GGA-PBEsol predicts that S→Al substitution (S in place of Al) at the Σ3 (111)[1-10] symmetric tilt GB in CsCl-structure IrAl (Γ = 1/0.62 atoms/nm²) (remark: not checked against measurements) has a segregation energy from a substitutional site in bulk IrAl (negative if bound) (most stable site) of -1.71 eV.